{"formula": "Co6Zn3SiGe2", "sg": "#65", "xc": "MS2", "DOS within ~0.4 eV of EF [states/eV per atom]": 0.567}
{"formula": "Gd3ZrO", "sg": "#115", "xc": "r2SCAN+SOC", "DOS within ~0.4 eV of EF [states/eV per atom]": 0.890, "maximum local spin moment [Bohr magnetons]": 6.930, "maximum on-site orbital magnetic moment (absolute value) [Bohr magnetons]": 0.014}